Crystal & Case & Method & Remark & Binding energy versus interstitial F 5.0 Å into amorphous InGaZnO₄, positive if bound, n-type limit with E_F at the a-InGaZnO₄ CBM [eV] \\
\hline
C on O's site with added F near the interface of amorphous HfO2 on amorphous InGaZnO4 & 0.9 Å into the amorphous InGaZnO4 from interface 1 & DFT-HSE06 & one site in one model; includes a wider rearrangement of the stack; an unsure charge correction; not checked against measurements & 0.80 \\